* orthorhombic Al3Cu2PdScZr2 in Amm2, #38: SOGGA DOS within ~0.4 eV of E_F 0.668 states/eV per atom
* hexagonal BrLa5Sn3 in P6_3/mcm, #193, neutral tin vacancy defect (Vac_Sn), 36-atom simulation cell, with respect to the elemental phases: DFT-LDA (remark: doubtful: it includes the strain energy of another functional's geometry) energy of formation 3.20 eV
* rhombohedral CrSe8V3 in R-3m, #166, nanosheet, 1 monolayer: rVV10 formation energy -0.48 eV atom⁻¹
* monoclinic CoS4Zr2(010) in Cm, #8, 7.2 Å slab: HSE net spin moment 0.14 Bohr magnetons per atom